Computed values

- LuYTa₂O₈ [P2, no. 3]: N12 average high-frequency dielectric constant 4.511, directionally averaged long-wavelength refractive index 2.124